Simulation summary

bare Cu(111), reaction HfCl4 → HfCl3* + Cl* at a full inhibitor layer of butyltrihydroxysilane (bound by Si(nBu)(OH)3 → SiC4H11O3* + ½ H2; 5.4 per nm²), 1.48 nm² cell, gas at 10 Pa by transition-state theory on r²SCAN+rVV10 (remark: not checked against measurements; from a constrained structure, not a true saddle; includes a rearrangement of the surface; other bonds change too; the reference layer relaxed to a lower form; the top may be a constrained point on the way into the layer; with estimated vibrations) -> log10 k_r (reverse reaction, k_r in s⁻¹) at 250 °C 4.5
bare Mo(110) slab, reaction Si(OH)(OtBu)3 → Si(OtBu)3* + OH* (Si(OH)(OtBu)3 = tris(tert-butoxy)(hydroxy)silane) at a full inhibitor layer of (dimethylamino)trimethylsilane (bound by SiMe3(NMe2) → SiC5H14N* + ½ H2; 2.0 per nm²), surface cell area 1.54 nm², p = 10 Pa by transition-state theory on rev-vdW-DF2//r²SCAN+rVV10 (remark: not checked against measurements; a product has no bond to the surface, and might desorb; from a constrained structure, not a true saddle; other bonds change too; the inhibitors move aside, over an unknown barrier; with estimated vibrations) -> log10 k_r (reverse reaction, k_r in s⁻¹) at 250 °C -10.1
amorphous HfO2 film surface with an areal OH density of 6.7/nm², reaction Hf(NEtMe)4 → HfC12H32N4(H)* (in which the surface's O-H bond parts, with what it took from the surface in brackets; Hf(NEtMe)4 = tetrakis(ethylmethylamido)hafnium) at a full inhibitor layer of aniline (bound by aniline + OH* → C6H6N* + H2O; 4.2 per nm²), less one molecule per cell,, surface cell area 1.19 nm², p = 10 Pa by transition-state theory on rev-vdW-DF2//r²SCAN+rVV10 (remark: not checked against measurements; one patch of a glass that a learned potential made; with estimated vibrations) -> log10 k_r (reverse reaction, k_r in s⁻¹) at 250 °C 9.4
clean TiN(100) surface, reaction [C4H9S]* + ZnEt2 → Et* + [C4H9S]ZnEt (ZnEt2 = diethylzinc) at a full inhibitor layer of butanethiol (bound by BuSH → C4H9S* + ½ H2; 5.6 per nm²), surface cell area 1.78 nm², p = 10 Pa by transition-state theory on r²SCAN+rVV10 (remark: not checked against measurements; from a constrained structure, not a true saddle; in the adsorbed product the ligand only bridges to the surface; the products lie above the transition state; the reference layer relaxed to a lower form; the top may be a constrained point on the way into the layer; with estimated vibrations) -> log10 k_r (reverse reaction, k_r in s⁻¹) at 250 °C 10.2
bare WC(0001), ending in W, reaction Hf(NMe2)4 → C8H23HfN4* + H* (by C-H scission; Hf(NMe2)4 = tetrakis(dimethylamido)hafnium) at a full inhibitor layer of (dimethylamino)trimethylsilane (bound by SiMe3(NMe2) → SiC4H12N* + CH3*; 1.1 per nm²), 0.88 nm² cell, gas at 10 Pa by transition-state theory on r²SCAN+rVV10 (remark: not checked against measurements; from a constrained structure, not a true saddle; other bonds change too; with estimated vibrations) -> log10 k_r (reverse reaction, k_r in s⁻¹) at 250 °C 4.9
bare Ru(0001) slab, reaction C3H8ClSi* + H2O → SiMe3Cl + OH* at a full inhibitor layer of chlorotrimethylsilane (bound by SiMe3Cl → SiC3H8Cl* + ½ H2; 2.5 per nm²), surface cell area 1.57 nm², p = 10 Pa by transition-state theory on optB88-vdW//r²SCAN+rVV10 (remark: r2SCAN+rVV10 missed its lab check on layers' densities and losses; a barrierless path may exist; a higher saddle may lie on the way; other bonds change too; some of the layer's molecules broke further as it was packed) -> log10 k_r (reverse reaction, k_r in s⁻¹) at 250 °C 2.5, log10 of the fraction of impinging molecules that react at 250 °C -3.6
bare W(110) slab, reaction C6H5* + H2O → C6H6 + OH* at a full inhibitor layer of C6H6 (bound by C6H6 → C6H5* + ½ H2; 2.7 per nm²), surface cell area 1.48 nm², p = 10 Pa by transition-state theory on optB88-vdW//r²SCAN+rVV10 (remark: r2SCAN+rVV10 missed its lab check on layers' densities and losses) -> log10 k_r (reverse reaction, k_r in s⁻¹) at 250 °C 7.8, E_a for desorption of the gaseous product (Arrhenius, 250 °C) 0.85 eV, 250 °C desorption rate constant of the gaseous product, as log10(k/s⁻¹) 9.5, log10 of the fraction of impinging molecules that react at 250 °C -2.6
amorphous Al2O3 with no terminating surface groups, reaction RuCp2 → Ru(C5H5)* + C5H5* (RuCp2 = bis(cyclopentadienyl)ruthenium), surface cell area 1.11 nm², p = 10 Pa by transition-state theory on ωB97M-V//r²SCAN+rVV10 (remark: r2SCAN+rVV10 missed its lab check on sticking probabilities; a lower path may exist; one patch of a glass that a learned potential made) -> log10 k_r (reverse reaction, k_r in s⁻¹) at 250 °C 0.8
bare Co(0001), reaction C4H9S* + H2 → BuSH + H* at a full inhibitor layer of butanethiol (bound by BuSH → C4H9S* + ½ H2; 6.1 per nm²), 1.47 nm² cell, gas at 10 Pa by transition-state theory on optB88-vdW//r²SCAN+rVV10 (remark: r2SCAN+rVV10 missed its lab check on layers' densities and losses; a higher saddle may lie on the way; a lower path may exist; the saddle may be that of another motion) -> log10 k_r (reverse reaction, k_r in s⁻¹) at 250 °C 8.4, log10 of the fraction of impinging molecules that react at 250 °C -14.6
wurtzite CoO(0001) with 5.7 bridging OH per nm² (a model of cobalt's native oxide), carrying the product of Ru(dmbd)(CO)3 → Ru(dmbd)(CO)2* + CO, reaction Ru(dmbd)(CO)2* + H2 → Ru(dmbd)(CO)2(H2) (which leaves the surface), 1.40 nm² cell, gas at 10 Pa by transition-state theory on r²SCAN+rVV10 (remark: not checked against measurements; other bonds change too) -> log10 k_r (reverse reaction, k_r in s⁻¹) at 250 °C 5.0, E_a for desorption of the gaseous product (Arrhenius, 250 °C) 1.32 eV, log10 of the frequency factor for desorption of the gaseous product in s⁻¹ at 250 °C 18.1, 250 °C desorption rate constant of the gaseous product, as log10(k/s⁻¹) 5.4
amorphous Si3N4 with 4.3 NH2 and 4.3 NH per nm², carrying the product of Ru(PhEt)(Et-chd) → Ru(PhEt)* + Et-chd, reaction Ru(PhEt)* + H2 → Ru(PhEt)(H2) (which leaves the surface, with the co-reactant's H-H bond parted), 1.16 nm² cell, gas at 10 Pa by transition-state theory on HSE06-D3(BJ)//r²SCAN+rVV10 (remark: not checked against measurements; a higher saddle may lie on the way; a lower path may exist; a spin crossing wasn't calculated; an upper limit; its edge-sharing tetrahedra may be unusually reactive; its electronic state is in doubt; one patch of a glass that a learned potential made; the precursor's own reaction is doubtful; the reference surface relaxed to a lower form; the slab has a lower form; the surface rearranged as it relaxed) -> log10 k_r (reverse reaction, k_r in s⁻¹) at 250 °C 7.0, log10 of the fraction of impinging molecules that react at 250 °C -5.8
clean (001) surface of C54-TiSi2, reaction Hf(NMe2)4 → C8H23HfN4* + H* (by C-H scission; Hf(NMe2)4 = tetrakis(dimethylamido)hafnium) at a full inhibitor layer of acetylacetone (enol) (bound by Hacac → C5H7O2* + H*; 2.6 per nm²), surface cell area 1.57 nm², p = 10 Pa by transition-state theory on optB88-vdW//r²SCAN+rVV10 (remark: not checked against measurements; other bonds change too; the slab has a lower form; with estimated vibrations) -> log10 k_r (reverse reaction, k_r in s⁻¹) at 250 °C 0.0
bare cubic TaN(100), distorted, reaction HfCpCl3 → C5H4Cl3Hf* + H* (by C-H scission, on the surface's metal atoms; HfCpCl3 = trichloro(cyclopentadienyl)hafnium), 1.54 nm² cell, gas at 10 Pa by transition-state theory on rev-vdW-DF2//r²SCAN+rVV10 (remark: this method missed its lab check on sticking probabilities; a structure isn't fully relaxed; its electronic state is in doubt; the ideal slab's distortion is peculiar to this cell; with estimated vibrations) -> log10 k_r (reverse reaction, k_r in s⁻¹) at 250 °C -1.2, log10 of the fraction of impinging molecules that react at 250 °C 0.0
bare Ir(111) slab, reaction HfCp(NMe2)3 → C11H22HfN3* + H* (by C-H scission; HfCp(NMe2)3 = (cyclopentadienyl)tris(dimethylamido)hafnium), surface cell area 1.02 nm², p = 10 Pa by transition-state theory on r²SCAN+rVV10 (remark: this method missed its lab check on sticking probabilities; crowded by its periodic images) -> log10 k_r (reverse reaction, k_r in s⁻¹) at 250 °C 5.3, log10 of the fraction of impinging molecules that react at 250 °C 0.0
α-cristobalite SiO2(101) slab terminated by single silanols at a coverage of 4.9 nm⁻², reaction O-H* + HfCl4 → O-HfCl3* + HCl at a full inhibitor layer of (dimethylamino)trimethylsilane (bound by SiMe3(NMe2) + H* → SiC3H9* + C2H7N; 2.5 per nm²), surface cell area 1.63 nm², p = 10 Pa by transition-state theory on ωB97M-V//r²SCAN+rVV10 (remark: not checked against measurements; from a constrained structure, not a true saddle; the true top may be higher; with estimated vibrations) -> log10 k_r (reverse reaction, k_r in s⁻¹) at 250 °C 12.9
Cu2O(100) with 5.6 bridging OH per nm² (a model of copper's native oxide), carrying the product of O-H* + Ru(EtCp)(dmpd) → O-Ru(EtCp)* + Hdmpd, reaction Ru(EtCp)* + H2 → RuH(EtCp)* + H* (with that H on an atom that held the fragment), 1.43 nm² cell, gas at 10 Pa by transition-state theory on HSE06-D3(BJ)//r²SCAN+rVV10 (remark: not checked against measurements; the precursor's own reaction is doubtful) -> log10 k_r (reverse reaction, k_r in s⁻¹) at 250 °C 4.0
bare Pt(111) slab, reaction C6H17N2Si* → CH2* + C5H15N2Si* at a full inhibitor layer of bis(dimethylamino)dimethylsilane (bound by SiMe2(NMe2)2 → SiC6H17N2* + ½ H2; 1.2 per nm²), 1.67 nm² periodic slab model by transition-state theory on optB88-vdW//r²SCAN+rVV10 (remark: r2SCAN+rVV10 missed its lab check on layers' densities and losses; the products may lie far above their lowest places; with estimated vibrations) -> log10 k_r (reverse reaction, k_r in s⁻¹) at 250 °C 1.7
hydroxylated rutile SnO2(110), with 4.7 terminal OH and 4.7 bridging OH per nm², reaction O-H* + RuO4 → O-RuO3(OH)*, 1.29 nm² cell, gas at 10 Pa by transition-state theory on HSE06-D3(BJ)//r²SCAN+rVV10 (remark: r2SCAN+rVV10 missed its lab check on sticking probabilities; includes a surface proton's move; sensitive to the slab's thickness; the product is barely a minimum) -> log10 k_r (reverse reaction, k_r in s⁻¹) at 250 °C 12.8
hydroxylated wurtzite ZnO(0001), with 5.6 bridging OH per nm², reaction O-H* + HfCp(NMe2)3 → O-Hf(C5H5)(NMe2)2* + HNMe2 (HfCp(NMe2)3 = (cyclopentadienyl)tris(dimethylamido)hafnium), 1.08 nm² cell, gas at 10 Pa by transition-state theory on rev-vdW-DF2//r²SCAN+rVV10 (remark: this method missed its lab check on sticking probabilities; a lower path may exist; a lower, reacted state exists; other bonds change too; the polar slab has an unscreened field) -> log10 k_r (reverse reaction, k_r in s⁻¹) at 250 °C 8.8, log10 of the fraction of impinging molecules that react at 250 °C 0.0